Simulation summary

Crystal; Space group; System; Theory; Computed band gap [eV]; expt.
ordered AuBr0.5I0.5; P-421m, #113; at 1 GPa; DSH; 2.88; -
Ba2CdC3N6; C2/m, #12; -; HSE06; 3.86; -
magnesium metasilicate ilmenite; -; +4.5% uniaxial strain along [0001], other dimensions held; HSE06; 7.55; unstrained MgSiO3 (enstatite, Pbca): band gap 8.8 eV (300 K, normal-incidence specular reflectance)
CsCl2; C2/m, #12; -; HLE16; 2.43; -
K4ZnBi2; R-3m; -; SCAN0; 1.64; -
Sc3Ru2Au; Cmmm, #65; -; PBEsol; 0.00; -
ordered Ga0.75Al0.25Sb; Amm2, #38; -; r2SCAN+D4; 0.55; -
Al5N2As3; Imm2; on the lattice of Ga5N2As3; HSE06; 0.00; -
ordered Mg0.5Zn0.5O; P4/nmm, #129; at 8 GPa; GLLB-SC; 4.16; Mg0.5Zn0.5O (alloy): band gap 4.5 eV (film)
FrTlBr2; R-3m; -; HSE06; 4.02; -
Bi3S3O2; I4/mmm, #139; +1.6% biaxial strain in the (001) plane; TASK; 0.92; -
AlB4N5; I-4m2; +2% uniaxial strain along [110]; GW (G0W0 from r2SCAN); 4.72; -
Pb2SnSTe2; P3m1; +1.6% biaxial strain in the (0001) plane; TPSSh; 0.67; -
tantalum diarsenide (TaAs2); P6222, #180; -; OFR2; 0.00; -
Ta2NbSi; Ama2; -; HSE12s; 0.00; -
GeSiO4; Cmmm; at 9 GPa; HSE06; 5.71; -
TlNaCdO2; C2/m, #12; -; r2SCAN; 1.30; -
RuPdSi2; P4/mmm, #123; -; HSEsol; 0.00; -
Ga3AlP2As2; Cm; -; mTASK; 2.31; -
ZrAlSe; P4/nmm, #129; on the lattice of ZrGaSe; HSE06; 0.00; -
RbCdIrBr4Cl2; C2, #5; -; ωB97X; 8.38; -
AlB2-type titanium diboride; P6/mmm, #191; +2.4% biaxial strain in the (10-10) plane; HSEsol; 0.00; unstrained TiB2 (P6/mmm): band gap 0 eV (a metal, no gap)
hexagonal LiZnSb; P63mc; -; EV93; 0.65; -
LiSr2BiO; P4/mmm, #123; -; SG4; 0.00; -